DFT results

According to r2SCAN meta-GGA, Gd7TiTa8O32 (space group C2) has a volume of 12.5 Å³ per atom.

At the r²SCAN+U level, NiYF$_5$ (space group C2/c) shows a volume of 14.3 Å³ per atom.